First-principles data

Formula, Space group, Case, experiment, Method, Remark, Result
CdCN2, R-3m, -, -, r2SCAN, -, lowest optical phonon at the zone centre (negative if imaginary) 194.3 cm⁻¹; mean electronic relative permittivity 4.143; long-wavelength refractive index (mean over directions) 2.035; birefringence (extraordinary less ordinary index) 0.648
cesium gold magnesium telluride CsAuMgTe2, "Cmme, #67", "+3% (010) biaxial strain, out-of-plane dimension fixed", -, SevenNet-0 (machine-learned potential), -, lowest optical phonon at the zone centre (negative if imaginary) -29.66 cm⁻¹
SrP2O6 (strontium metaphosphate), "P-31m, #162", -, SrP2O6 (amorphous): refractive index = 1.5614 (at 546 nm), PBEsol, -, lowest optical phonon at the zone centre (negative if imaginary) 132.7 cm⁻¹; mean electronic relative permittivity 3.188; long-wavelength refractive index (mean over directions) 1.785; birefringence (extraordinary less ordinary index) -0.061
Pd-Ni-Sn compound PdNi2Sn4, "R-3m, #166", under an applied pressure of 16 GPa, -, r2SCAN, -, lowest optical phonon at the zone centre (negative if imaginary) 99.41 cm⁻¹
Hf-Rh-Cu compound Hf3Rh2Cu, "P4/mmm, #123", in the unit cell of Hf3Co2Cu, -, PBEsol, -, lowest optical phonon at the zone centre (negative if imaginary) 73.52 cm⁻¹
In4NAs2Sb, "P3m1, #156", -, -, PET-MAD-S 1.6 (machine-learned potential), -, lowest optical phonon at the zone centre (negative if imaginary) 31.46 cm⁻¹
GaAlB2P4, Pm, -0.8% biaxial strain in the (100) plane, -, PBEsol, -, lowest optical phonon at the zone centre (negative if imaginary) 72.13 cm⁻¹
delafossite AgAlO2, R-3m, +1.6% biaxial strain in the (10-10) plane, -, r2SCAN, -, lowest optical phonon at the zone centre (negative if imaginary) 97.65 cm⁻¹; mean electronic relative permittivity 5.356; long-wavelength refractive index (mean over directions) 2.314
RhGeO4, "Cmmm, #65", under uniaxial strain of +1% in the [010] direction, -, LDA, -, lowest optical phonon at the zone centre (negative if imaginary) 102.3 cm⁻¹
Au-Sn compound AuSn2, "R-3m, #166", +2.25% shear deformation between [11-20] and [0001], -, PET-OMat-S (machine-learned potential), doubtful: this method may have relaxed the cell to another structure than the given one, lowest optical phonon at the zone centre (negative if imaginary) 89.01 cm⁻¹
strontium scandium fluoride SrScF5, "P-1, #2", in the unit cell of SrAuF5, -, PBEsol, -, lowest optical phonon at the zone centre (negative if imaginary) -184.0 cm⁻¹; mean electronic relative permittivity 2.190; long-wavelength refractive index (mean over directions) 1.480
Ba2CaZn3O3S3, "R3, #146", "-4.5% (0001) biaxial strain, out-of-plane dimension fixed", -, r2SCAN, -, lowest optical phonon at the zone centre (negative if imaginary) 65.11 cm⁻¹; mean electronic relative permittivity 4.708; long-wavelength refractive index (mean over directions) 2.170; birefringence (extraordinary less ordinary index) -0.178